First-principles data

Calculations on the reaction Rh(C2H4)2(Cp)* → Rh(cyclo[CCHCHCHCH])(C2H4)2* + H* on Rh(111) precovered with 12.7 H per nm² (1.57 nm² cell) with harmonic transition-state theory on rev-vdW-DF2 (remark: this method missed its lab check on clean surfaces' barriers; any barrier to entering the layer is left out; may be too fast, as any rise to the separated fragments isn't counted) yield a log10 of the reactive sticking coefficient at 300 °C, neglecting site blocking by the layer of 0.0.
With transition-state theory on r2SCAN+rVV10, we obtain for the reaction [CH3O]* + HfCl4 → Cl* + [CH3O]HfCl3 at a full inhibitor layer of trimethoxy(propyl)silane (bound by Si(nPr)(OMe)3 → SiC5H13O2* + CH3O*; 1.7 per nm²) on clean TiN(100) (1.78 nm² slab cell, gas phase at 10 Pa) (remark: not checked against measurements; from a constrained structure, not a true saddle; in the adsorbed product the ligand only bridges to the surface; its electronic state is in doubt; the top may be a constrained point on the way into the layer; with estimated vibrations) a log10(net TOF / s⁻¹) at 150 °C, without competing reactions of 3.3, a log10(net TOF / s⁻¹) at 250 °C, without competing reactions of 2.5 and a log10(net TOF / s⁻¹) at 350 °C, without competing reactions of 2.0.
With ωB97M-V//ωB97X-D3(BJ), we obtain for gaseous AlCl3(C2H4) (name: trichloro(ethylene)aluminium) a Cl(3p) character of the hole left by vertical ionisation of 100 % and an RMS radius of the vertically ionized orbital of 2.3 Å.
With transition-state theory on optB88-vdW//r2SCAN+rVV10 (no better than guessing on published processes), we obtain for the initial uptake of WCl5 after the inhibitor bis(dimethylamino)dimethylsilane (100 Pa; a layer with a one-molecule gap in each cell wherever it stays) on bare W(110) vs. amorphous Si3N4, NH2 and NH densities 4.3 and 4.3 nm⁻² (precursor gas at 10 Pa) (remark: r2SCAN+rVV10 missed its lab check on sticking probabilities; first steps on ideal surfaces, not a film's selectivity; one patch of a glass that a learned potential made; the slab has a lower form; this approach missed its lab check on selectivity; uptake on W(110) may be too high) a log10(R_W(110)/R_Si3N4) for uptake at 250 °C of 0.0, a log10(R_W(110)/R_Si3N4) for uptake at 400 °C of 0.0 and a log10(R_W(110)/R_Si3N4) for uptake at 550 °C of 0.0.
Calculations on an isolated pair of neutral He and Ti atoms (lowest electronic state found, positive if the Ti end is positive) with scalar-relativistic r2SCAN yield a dipole moment at R = 2 Å of -1.00 D, a dipole moment at R = 2.2 Å of -0.90 D and a dipole moment at R = 2.4 Å of -0.75 D.
With DD-PBE0 on HSE06 geometries, we obtain for the carbon–hydrogen complex (C_O–H_i) in monoclinic HfO2 (charge 0, spin 1/2, on the O site with 3 Hf at a mean 2.08 Å, about C1 symmetry, nucleus: Hf with 6 O at 2.08 to 2.21 Å, 1 C at 2.18 Å and 1 H at 2.24 Å, 2.18 Å from the atom with the most spin) (remark: this charge is never the stable one) a N↑ − N↓ in the atom's Voronoi cell of 0.015 electrons.
Calculations on an unsupported 8-cation-layer (101) slab cleaved from ferroelectric o-ZrO2 (Pca21) (polar c axis, OH⁻ groups added to the positive face and H⁺ ions to the negative face, 1 of each per 37 Å² surface cell) with HSE06 on r2SCAN+rVV10 geometries (remark: not checked against measurements; sensitive to the arrangement of H; the k-mesh can miss a band edge) yield an electron affinity χ of the positively poled surface, referenced to the bulk conduction band minimum of 1.43 eV and an electron affinity (EA) based on the bulk conduction band edge, on the face with negative polarisation charge of 1.31 eV.
Calculations on the Σ49 (853)[-111] symmetric tilt grain boundary in diamond-cubic Si with r2SCAN (remark: not checked against measurements; a lower structure may exist; may not be converged; the cut leaves faces that lie above the crystal's plain ones; may depend on the cell's size) yield a work of separation, W_sep of 2.55 J m-2.